Calculated properties

trimethylsilylated α-cristobalite SiO₂(101) with 2.4 OSiMe3 and 2.4 OH per nm², etch step (*O)Si(CH3)3 + HBr(g) → (*O)SiBr(CH3)2 + CH4(g) (HBr replacing CH3), 1.63 nm² cell / transition-state theory on rev-vdW-DF2//r2SCAN+rVV10 (remark: r2SCAN+rVV10 missed its lab check on barriers) / log10 of the pseudo-first-order rate constant in s⁻¹ per free site, from the gas at 1 Torr and 25 °C -16.4 / log10 of the pseudo-first-order rate constant in s⁻¹ per free site, from the gas at 1 Torr and 250 °C -8.3 / log10 of the pseudo-first-order rate constant in s⁻¹ per free site, from the gas at 1 Torr and 600 °C -3.9 / log10 k_ads→TS (s⁻¹) at 25 °C, adsorbed state as reactant -10.3 / log10 k_ads→TS (s⁻¹) at 250 °C, adsorbed state as reactant -0.5 / log10 k_ads→TS (s⁻¹) at 600 °C, adsorbed state as reactant 4.7